Calculated properties

## Pt(111)/w-AlN(0001)/Pt(111) capacitor in short circuit, 8 cation planes thick, fcc Pt strained to fit the film, abrupt single-domain model, with 1 N added for each outermost cation at its top interface, polarized toward the top interface, at the interface that the polarization points toward
r2SCAN+rVV10 results
remark: not checked against measurements; an electrode reconstructed
areal density of contacts from the film's N to the electrode's Pt: 24.0 per nm²
shortest length of contacts from the film's N to the electrode's Pt: 1.97 Å
mean length of contacts from the film's N to the electrode's Pt: 2.04 Å